DFT results

Formula, Symmetry, System, Theory, Remark, Result, lab value
HfAlC2, R-3m, +2% biaxial strain in the (0001) plane, GGA-PBEsol, -, density of states within about 0.2 eV of the Fermi level 0.512 states/eV per atom; mean Fermi velocity 4.634 10⁵ m/s, -
Hf2ZrCN2, I4mm, -, SCAN, -, density of states within about 0.2 eV of the Fermi level 0.229 states/eV per atom, -
Ni, Fm-3m, -, r²SCAN, -, density of states within about 0.2 eV of the Fermi level 1.316 states/eV per atom; mean Fermi velocity 3.353 10⁵ m/s; spin polarisation near the Fermi level -78.21 %; shear modulus (Hill average) 105.7 GPa; Young's modulus (Hill average) 272.8 GPa; elastic constant C11 306.7 GPa, "shear modulus 80 GPa, Young's modulus 210 GPa (298 K), C11 250.8 GPa (fcc, single crystal, 300 K)"
CrCS, Pmn2_1, -1.5% uniaxial strain along [001], DFT-LDA, -, density of states within about 0.2 eV of the Fermi level 0.635 states/eV per atom, -
HfV2WN4, P3m1, at 4.5 GPa, GGA-PBEsol, -, density of states within about 0.2 eV of the Fermi level 0.425 states/eV per atom, -
InGaSe2, P4/mmm, -, GGA-PBEsol, -, density of states within about 0.2 eV of the Fermi level 0.388 states/eV per atom, -
Li2AgP, P6_3/mmc, at 4.5 GPa, LDA (VWN), -, density of states within about 0.2 eV of the Fermi level 0.076 states/eV per atom, -
Mg3Cd, Pm-3m, +2.4% uniaxial strain along [001], SCAN, -, density of states within about 0.2 eV of the Fermi level 0.390 states/eV per atom; mean Fermi velocity 10.52 10⁵ m/s, -
ZrCuSiAs, P4/nmm, -2% biaxial strain in the (001) plane, r²SCAN, -, "density of states within about 0.2 eV of the Fermi level 0.165 states/eV per atom; energy relative to the unstrained cell 10.95 meV/atom; mean in-plane stress, positive in tension -5.497 GPa", -
TiMo, Cmmm, +2.4% shear strain between [100] and [010], GGA-PBEsol, -, density of states within about 0.2 eV of the Fermi level 1.138 states/eV per atom; mean Fermi velocity 4.635 10⁵ m/s; energy relative to the unstrained cell 1.273 meV/atom; shear stress 1.165 GPa, -
Zr3WRu2Si3, Amm2, +3% biaxial strain in the (001) plane, PW91, -, density of states within about 0.2 eV of the Fermi level 0.434 states/eV per atom, -
NbTiMoN3, Amm2, -, r²SCAN, -, density of states within about 0.2 eV of the Fermi level 0.094 states/eV per atom, -
L10 PdZn, P4/mmm, +2% uniaxial strain along [100], GGA-PBE, -, "density of states within about 0.2 eV of the Fermi level 0.261 states/eV per atom; mean Fermi velocity 9.303 10⁵ m/s; energy relative to the unstrained cell 2.437 meV/atom; uniaxial stress, positive in tension 2.232 GPa", -
TaW, Cmme, +1% biaxial strain in the (100) plane, optB88-vdW, -, density of states within about 0.2 eV of the Fermi level 0.726 states/eV per atom; mean Fermi velocity 5.815 10⁵ m/s, -
TaNb3AsP3, Cm, +3% biaxial strain in the (001) plane, DFT-LDA, doubtful, density of states within about 0.2 eV of the Fermi level 0.160 states/eV per atom, -
W5Co, Cmmm, at 7.5 GPa, DFT-LDA, -, density of states within about 0.2 eV of the Fermi level 0.967 states/eV per atom; spin polarisation near the Fermi level -16.75 %; largest spin moment on one atom 0.943 μB, -
SrGa2, P6/mmm, -, GGA-PBE, -, "density of states within about 0.2 eV of the Fermi level 0.460 states/eV per atom; mean Fermi velocity 5.220 10⁵ m/s; Drude plasma energy (mean over directions) 3.784 eV; Drude plasma energy (in the basal plane) 4.184 eV; Drude plasma energy (along c) 2.818 eV; resistivity times mean free path, ρλ (mean over directions) 20.59 10⁻¹⁶ Ω m²", -
SrGa2In2, Imm2, -2.4% biaxial strain in the (010) plane, GGA-PBE, -, "density of states within about 0.2 eV of the Fermi level 0.314 states/eV per atom; energy relative to the unstrained cell 7.124 meV/atom; mean in-plane stress, positive in tension -1.829 GPa", -
bcc Ta, -, -, optB86b-vdW, -, density of states within about 0.2 eV of the Fermi level 1.335 states/eV per atom; mean Fermi velocity 6.021 10⁵ m/s; shear modulus (Hill average) 68.77 GPa; Young's modulus (Hill average) 185.6 GPa; elastic constant C11 280.4 GPa; elastic constant C12 167.8 GPa, "shear modulus 68.7 GPa (bcc), Young's modulus 190 GPa, C11 267 GPa (single crystal, 300 K), C12 154.46 GPa (cubic, single crystal, 298 K)"
cubic perovskite SrNbO3, Pm-3m, +0.5% biaxial strain in the (001) plane, GGA-PBE, -, "density of states within about 0.2 eV of the Fermi level 0.254 states/eV per atom; energy relative to the unstrained cell 0.604 meV/atom; mean in-plane stress, positive in tension 1.724 GPa", -
HfTiSi2, Pmc21, "+2.4% uniaxial strain along [100], other dimensions held", optB88-vdW, -, density of states within about 0.2 eV of the Fermi level 0.270 states/eV per atom, -
TaNb4N5, R-3m, -, r²SCAN, -, density of states within about 0.2 eV of the Fermi level 0.460 states/eV per atom, -
Ta2VTiSi4, Pmm2, +2.25% shear strain between [010] and [001], GGA-PBEsol, -, density of states within about 0.2 eV of the Fermi level 0.470 states/eV per atom; energy relative to the unstrained cell 3.076 meV/atom; shear stress 2.983 GPa, -
Hf2Zr2C3N, R3m, -, GGA-PBE, -, density of states within about 0.2 eV of the Fermi level 0.157 states/eV per atom, -